Computed values

[r2SCAN] Cu2Y3Zn9 (Immm, orthorhombic): states at the Fermi level = 0.49 per eV per atom
[r2SCAN] Dy3Ru4Al12 (P63/mmc): hydrostatic bulk modulus = 132 GPa
[r2SCAN shifted to the HSE06 gap] F7IrY (P2_1/c, monoclinic): refractive index at long wavelengths = 1.64, electronic permittivity = 2.68, refractive index at 589 nm = 1.79, birefringence at long wavelengths = 0.069, birefringence at 589 nm = 0.295, onset of direct absorption at 1 per μm = 2.26 eV
[r2SCAN] Y2Ir4Ga3Al (P-4m2): plasma frequency = 4.19 eV, rms Fermi velocity = 5.47 ×10⁵ m/s, resistivity times mean free path = 15.9 ×10⁻¹⁶ Ω m², lowest plasma frequency = 3.57 eV, highest plasma frequency = 4.47 eV, resistivity times mean free path along best axis = 13.7 ×10⁻¹⁶ Ω m²
[r2SCAN] Y6NiSe5 (C2/m): wavelength (dip in reflectance) = 390 nm, reflectance (dip in reflectance) = 23 %
[r2SCAN+rVV10] NaSbSn (P6_3mc, hexagonal): bulk modulus = 27 GPa
[r2SCAN] Ga2In5Mg5 (C2/m, monoclinic): elastic constant (C46) = 1.0 GPa
[r2SCAN] Fe2NiPd (I4/mmm, tetragonal): field gradient Vzz (Pd) = 0.44 ×10²¹ V/m², field gradient's asymmetry (Pd) = 0.00, quadrupole coupling size (Pd) = 6.96 MHz, highest NQR line (Pd) = 2.09 MHz
[r2SCAN] ScNi2Ga (Fm-3m): nearest neighbours (Ni–Ga) = 2.59 Å, nearest neighbours (Sc–Ni) = 2.59 Å
[r2SCAN+U] F7NpRb3 (Cm, monoclinic): electrons per atom (filled shells, F 2p) = 5.6, band centre from the valence band top (filled shells, F 2p) = -3.22 eV
[r2SCAN] CuPd4Pt7 (P-3m1, trigonal): resistivity times mean free path along worst axis = 11.4 ×10⁻¹⁶ Ω m², spin polarisation of current = 1 %
[r2SCAN] As2CdCe2O2V (P-4m2, tetragonal): mean Bader charge (Ce) = 2.01 e, mean Bader charge (V) = 0.94 e, mean Bader charge (Cd) = 0.24 e, mean Bader charge (As) = -1.28 e, mean Bader charge (O) = -1.32 e
[HSE06] AgRb2S8U3 (Cm, monoclinic): calculated band gap = 1.11 eV
[r2SCAN+rVV10] GaInSe2Te2Zn (C2, monoclinic): gap slope with pressure = 6.0 meV/GPa, calculated gap slope with log volume = -0.23 eV, calculated least direct gap slope with log volume = -1.89 eV, hydrostatic bulk modulus = 37.7 GPa
[r2SCAN+U] O4TaV (Cmmm, orthorhombic): formation energy = -2.92 eV per atom
[r2SCAN+rVV10] S (P2_12_12_1, orthorhombic): hole mass (along b) = 1.0 m_e, hole mass (along a) = 3.8 m_e, hole mass (along c) = 4.0 m_e
[r2SCAN] AuIn2LaPd (P4/nmm, tetragonal): electrons per atom (filled shells, La 5d) = 1.9, band centre from the Fermi level (filled shells, La 5d) = -2.16 eV, electrons per atom (filled shells, La 4f) = 0.1, band centre from the Fermi level (filled shells, La 4f) = -1.56 eV, electrons per atom (filled shells, Pd 4d) = 9.3, band centre from the Fermi level (filled shells, Pd 4d) = -3.01 eV
[r2SCAN+rVV10] Si2Te3S (Cm): calculated least direct gap with spin-orbit coupling = 0.99 eV
[HSE06] Br2Cl6Pb3V (C2/m, monoclinic): calculated least direct gap = 2.59 eV, calculated band gap with spin-orbit coupling = 2.29 eV
[HSE06] HfO2 (Pbcn, orthorhombic): calculated least direct gap = 5.94 eV, calculated band gap with spin-orbit coupling = 5.91 eV, calculated least direct gap with spin-orbit coupling = 5.93 eV; vs measured: HfO2 (phase not stated): smallest direct gap 5.9 eV, band gap 5.6 eV
[r2SCAN] AuO4Rb4 (I4/m, tetragonal): field gradient Vzz (Rb) = 7.10 ×10²¹ V/m², field gradient's asymmetry (Rb) = 0.38, quadrupole coupling size (Rb) = 22.9 MHz, highest NQR line (Rb) = 11.7 MHz, field gradient Vzz (O) = 12.7 ×10²¹ V/m², field gradient's asymmetry (O) = 0.33
[r2SCAN+rVV10] Au2RuF8 (P-1): plasma frequency = 0.54 eV, rms Fermi velocity = 1.35 ×10⁵ m/s, resistivity times mean free path = 245 ×10⁻¹⁶ Ω m², lowest plasma frequency = 0.13 eV, highest plasma frequency = 0.86 eV, resistivity times mean free path along best axis = 101 ×10⁻¹⁶ Ω m²
[r2SCAN] Ag4CuMg5 (P4/mmm, tetragonal): mean Bader charge (Mg) = 1.55 e, mean Bader charge (Cu) = -1.61 e, mean Bader charge (Ag) = -1.54 e
[r2SCAN] Bi2GdLi2Na (P-3m1, trigonal): nearest neighbours (Li–Bi) = 2.83 Å, nearest neighbours (Na–Li) = 3.00 Å, nearest neighbours (Gd–Bi) = 3.28 Å
[r2SCAN+rVV10] Ba2MnS5Sc (Cmc2_1, orthorhombic): mean Bader basin volume (Ba) = 25.4 Å³, mean Bader basin volume (Mn) = 11.8 Å³, mean Bader basin volume (Sc) = 10.6 Å³, mean Bader basin volume (S) = 29.7 Å³
[r2SCAN+rVV10] Ag4Br6Sn (Cm, monoclinic): volume = 26.4 Å³ per atom
[r2SCAN] Mg5Au3 (I4/mcm): volume = 19.3 Å³ per atom
[r2SCAN+U] BaCaFeO6Sr (F-43m, cubic): shear modulus = 55.1 GPa, Young's modulus = 143 GPa, Poisson ratio = 0.30, density = 5.11 g/cm³, hydrostatic bulk modulus = 120 GPa, universal anisotropy index = 0.71
[r2SCAN+rVV10] As2La6PtS3 (C2/m, monoclinic): states at the Fermi level = 0.58 per eV per atom
[r2SCAN] AsIrNa (P4/nmm, tetragonal): unscreened plasma energy of free electrons = 3.59 eV, least unscreened plasma energy over polarisations = 2.85 eV, lowest plasmon = 17.49 eV, sunlight absorbed by an opaque piece = 61 %, daylight through a 10 nm film = 39 %, width of hyperbolic range = 0.00 eV
[r2SCAN+rVV10] Bi2La4PSb (P2/m, monoclinic): elastic constant (C11) = 102 GPa, elastic constant (C12) = 31.5 GPa, elastic constant (C13) = 43.8 GPa, elastic constant (C22) = 101 GPa, elastic constant (C23) = 44.2 GPa, elastic constant (C33) = 89.8 GPa
[r2SCAN] Ti2Cd (I4/mmm): permittivity at 633 nm (ε1) = 0.59, permittivity at 633 nm (ε2) = 23